First-principles data

HISS predicts that Cd₃Sn (No. 221) (remark: doubtful) has an electronic density of states near the Fermi level (within about 0.2 eV) of 0.405 states/eV per atom and a Fermi velocity averaged over the Fermi surface of 11.68 10⁵ m/s.